DFT results

ordered Ba₀.₅Sr₀.₅HfO₃ in P4/mmm, +2% biaxial strain in the (001) plane, other dimensions held by PET-OMat-S+D3(BJ) (machine-learned potential) → elastic strain energy 13.99 meV per atom, average in-plane stress (σxx + σyy)/2 (tensile > 0) 7.423 GPa
InGa2AlO6 in R3, +1.5% uniaxial strain along [0001] by DFT-PBEsol → elastic strain energy 1.611 meV per atom, uniaxial tensile stress (negative in compression) 3.887 GPa